Computed values

Q: What does G0W0@ωB97X-D3(BJ)//ωB97X-D3(BJ) give for gaseous PH2(vinyl) (name: vinylphosphine)?
A: The binding energy of the occupied level numbered 7 from the HOMO, degenerate sets counted once is 18.6 eV.

Task: estimate the G0W0@ωB97X-D3(BJ)//ωB97X-D3(BJ) result for gaseous MoI4 (name: molybdenum tetraiodide) (remark: not checked against measurements).
Answer: binding energy of the occupied level numbered 7 from the HOMO, degenerate sets counted once 11.7 eV, binding energy of the occupied level numbered 8 from the HOMO, degenerate sets counted once 11.8 eV, binding energy of the occupied level numbered 9 from the HOMO, degenerate sets counted once 12.0 eV, binding energy of the occupied level numbered 10 from the HOMO, degenerate sets counted once 21.1 eV and binding energy of the occupied level numbered 11 from the HOMO, degenerate sets counted once 21.4 eV

Q: What does G0W0@ωB97X-D3(BJ)//ωB97X-D3(BJ) give for gaseous RuBr(CO)3 (name: bromotricarbonylruthenium) (remark: not checked against measurements)?
A: The binding energy of the occupied level numbered 7 from the HOMO, degenerate sets counted once is 10.7 eV, the binding energy of the occupied level numbered 8 from the HOMO, degenerate sets counted once is 10.8 eV, the binding energy of the occupied level numbered 9 from the HOMO, degenerate sets counted once is 10.8 eV, the binding energy of the occupied level numbered 10 from the HOMO, degenerate sets counted once is 11.2 eV, the binding energy of the occupied level numbered 11 from the HOMO, degenerate sets counted once is 15.1 eV and the binding energy of the occupied level numbered 12 from the HOMO, degenerate sets counted once is 16.3 eV.

Task: estimate the G0W0@ωB97X-D3(BJ)//ωB97X-D3(BJ) result for gaseous LaEt2(OH) (name: diethyl(hydroxo)lanthanum) (remark: not checked against measurements).
Answer: binding energy of the occupied level numbered 7 from the HOMO, degenerate sets counted once 14.7 eV, binding energy of the occupied level numbered 8 from the HOMO, degenerate sets counted once 15.0 eV, binding energy of the occupied level numbered 9 from the HOMO, degenerate sets counted once 15.2 eV, binding energy of the occupied level numbered 10 from the HOMO, degenerate sets counted once 19.3 eV, binding energy of the occupied level numbered 11 from the HOMO, degenerate sets counted once 23.2 eV and binding energy of the occupied level numbered 12 from the HOMO, degenerate sets counted once 24.7 eV

Task: estimate the G0W0@ωB97X-D3(BJ)//ωB97X-D3(BJ) result for gaseous OsCp2 (name: bis(cyclopentadienyl)osmium) (remark: not checked against measurements).
Answer: binding energy of the occupied level numbered 7 from the HOMO, degenerate sets counted once 14.0 eV, binding energy of the occupied level numbered 8 from the HOMO, degenerate sets counted once 14.2 eV, binding energy of the occupied level numbered 9 from the HOMO, degenerate sets counted once 17.3 eV, binding energy of the occupied level numbered 10 from the HOMO, degenerate sets counted once 17.7 eV, binding energy of the occupied level numbered 11 from the HOMO, degenerate sets counted once 17.9 eV and binding energy of the occupied level numbered 12 from the HOMO, degenerate sets counted once 22.6 eV

Task: estimate the G0W0@ωB97X-D3(BJ)//ωB97X-D3(BJ) result for gaseous Nb(NtBu)H2 (name: (tert-butylimido)dihydridoniobium) (remark: not checked against measurements).
Answer: binding energy of the occupied level numbered 7 from the HOMO, degenerate sets counted once 12.4 eV, binding energy of the occupied level numbered 8 from the HOMO, degenerate sets counted once 13.1 eV, binding energy of the occupied level numbered 9 from the HOMO, degenerate sets counted once 13.9 eV, binding energy of the occupied level numbered 10 from the HOMO, degenerate sets counted once 15.2 eV, binding energy of the occupied level numbered 11 from the HOMO, degenerate sets counted once 15.4 eV and binding energy of the occupied level numbered 12 from the HOMO, degenerate sets counted once 17.6 eV

Q: What does G0W0@ωB97X-D3(BJ)//ωB97X-D3(BJ) give for gaseous HfMe3 (name: trimethylhafnium) (remark: not checked against measurements)?
A: The binding energy of the occupied level numbered 7 from the HOMO, degenerate sets counted once is 39.6 eV.

Task: estimate the G0W0@ωB97X-D3(BJ)//ωB97X-D3(BJ) result for gaseous GaMePh (name: methyl(phenyl)gallium) (remark: not checked against measurements).
Answer: binding energy of the occupied level numbered 7 from the HOMO, degenerate sets counted once 12.5 eV, binding energy of the occupied level numbered 8 from the HOMO, degenerate sets counted once 12.7 eV, binding energy of the occupied level numbered 9 from the HOMO, degenerate sets counted once 13.9 eV, binding energy of the occupied level numbered 10 from the HOMO, degenerate sets counted once 14.3 eV, binding energy of the occupied level numbered 11 from the HOMO, degenerate sets counted once 14.8 eV and binding energy of the occupied level numbered 12 from the HOMO, degenerate sets counted once 15.4 eV